1. Mg2Pd3Zn [P4/mmm]: MACE-MPA-0 (machine-learned potential) (remark: doubtful: it relaxed to a cell whose proportions differ from the given one's by over 8%; without LO-TO splitting) highest zone-center phonon 271 cm⁻¹
2. AgIn2Ga3S4Se4 [P2, #3]: r2SCAN+D3(BJ)-ATM formation energy -0.7 eV per atom
3. Ga3AlSbN3 [Pm, #6]: r²SCAN density of states within about 0.2 eV of the Fermi level 0.165 states/eV per atom
4. NaZn2AlS4 [I-42m]: HSE (remark: doubtful) hole mass (harmonic mean over directions) 0.594 m_e
5. LaYO4 [P1, #1]: vdW-DF-cx hole mass (harmonic mean over directions) 1.537 m_e
6. VSnS2Te2 [P3m1, #156]: DFT-LDA density of states within about 0.2 eV of the Fermi level 0.499 states/eV per atom, spin polarisation near the Fermi level -1.48 %, largest spin moment on one atom 0.312 μB
7. ordered Sr2Si0.5Ge0.5O4 [F222, #22]: r2SCAN+D3(BJ)-ATM static dielectric constant 8
8. HfTaMo2 [P4/mmm, #123]: r²SCAN resistivity from phonons at 300 K (in the basal plane) 15.61 μΩ cm, resistivity from phonons at 300 K (along c) 16.69 μΩ cm, electron-phonon coupling constant λ 0.863, electrons' mean free path at 300 K 4.066 nm
9. LiBiOSe [P4/nmm], -0.75% biaxial strain in the (001) plane: AM05+SOC energy relative to the unstrained cell 0.952 meV/atom, mean in-plane stress, positive in tension -1.115 GPa
10. NaPbIrH6 [P3m1, #156]: rSCAN (remark: doubtful: it includes the strain energy of another functional's geometry) formation energy -0.2 eV per atom
11. NiIn2 [Fm-3m, #225], -1% biaxial strain in the (001) plane: r²SCAN lowest optical phonon at the zone centre (negative if imaginary) 134.8 cm⁻¹
12. SnFe3Ge2 [P6/mmm, #191], -1.5% uniaxial strain along [11-20], other dimensions held: r²SCAN density of states within about 0.2 eV of the Fermi level 0.534 states/eV per atom, spin polarisation near the Fermi level -3.43 %, largest spin moment on one atom 2.366 μB, energy relative to the unstrained cell 2.411 meV/atom, uniaxial stress, positive in tension -3.604 GPa
13. Zr4Pt4PbGeSn2 [Cm]: PET-OMAD-S (machine-learned potential) volume 21 Å³ per atom
14. Hf2SnS6 [P-3m1, #164], at 1.5 GPa: rVV10 (remark: without LO-TO splitting) highest zone-center phonon 346 cm⁻¹
15. ordered In0.5Al0.5Sb [R3m, #160]: r²SCAN energy relative to the P-4m2 structure 6.25 meV/atom
16. BaSrCrTaO6 [F-43m, #216]: r²SCAN (remark: not the ground state; without LO-TO splitting) highest zone-center phonon 827 cm⁻¹
17. BaSrCdP2 [Cmc21, #36]: r²SCAN formation energy -1.1 eV per atom
18. MgLa2HfO6 [R-3, #148]: HSE volume 13 Å³ per atom
19. Ag3In2I5 [C2/m, #12]: GGA-PBEsol formation energy -0.4 eV per atom
20. BaMg2SeS2 [Immm, #71], +3% uniaxial strain along [001]: DFT-LDA energy relative to the unstrained cell 5.312 meV/atom, uniaxial stress, positive in tension 2.521 GPa
21. ordered In0.5Ga0.5As0.25Sb0.75 [Pmm2, #25], +1% biaxial strain in the (100) plane: r²SCAN lowest optical phonon at the zone centre (negative if imaginary) 41.86 cm⁻¹
22. ordered AuGaS1.5Se0.5 [C2, #5], on the lattice of Ag2Ga2S3Se: r²SCAN lowest optical phonon at the zone centre (negative if imaginary) 35.90 cm⁻¹
23. CrCu3As2 [P-4m2, #115]: MS-B86bl magnetic moment 0.4 μB per atom
24. Sr2LuFeO6 [Fm-3m, #225]: vdW-DF-cx (remark: not the ground state; doubtful: it includes the strain energy of another functional's geometry) formation energy -2.8 eV per atom
25. Sc3InGa2N6 [P3m1, #156], on the lattice of Sc3InAl2N6: BLYP theoretical band gap 0.6 eV
26. AuPd3 [I4/mmm, #139], on the lattice of AuCu3: GGA-PBEsol density of states within about 0.2 eV of the Fermi level 1.278 states/eV per atom, mean Fermi velocity 3.162 10⁵ m/s, Drude plasma energy (mean over directions) 6.372 eV, Drude plasma energy (in the basal plane) 6.596 eV, Drude plasma energy (along c) 5.896 eV, resistivity times mean free path, ρλ (mean over directions) 6.344 10⁻¹⁶ Ω m²
27. ordered Nb2CSe0.5S0.5Te [Cm, #8], +0.5% biaxial strain in the (100) plane: rVV10 volume 19 Å³ per atom
28. Ta2Mo [C2/m, #12]: r²SCAN density 14.82 g/cm³, mean distance to the nearest neighbour 2.764 Å, lattice constant a 4.565 Å, lattice constant b 4.568 Å, lattice constant c 5.420 Å, β of the conventional cell 114.8 °
29. ordered MgSe0.5Te0.5 [I-42d, #122], -2.4% biaxial strain in the (001) plane: vdW-DF-cx theoretical smallest direct gap 2.630 eV
30. ordered Ge0.5Si0.5C [P-6m2, #187], at 3 GPa: r2SCAN+D3(BJ) (remark: without LO-TO splitting) highest zone-center phonon 960 cm⁻¹
31. In4BP2Sb3 [R3m, #160]: r²SCAN density 5.342 g/cm³, mean distance to the nearest neighbour 2.516 Å, lattice constant a 4.265 Å, lattice constant c 53.12 Å, mean distance from the B site to its first shell of neighbours 1.962 Å
32. LuAgF4 [P4/mmm]: GGA-PBEsol elastic constant C33 133.0 GPa, elastic constant C44 17.18 GPa, median energy of the optical transitions 11.18 eV, Poisson's ratio (Hill average) 0.349, longitudinal speed of sound in a polycrystal 4.279 km/s, transverse speed of sound in a polycrystal 2.061 km/s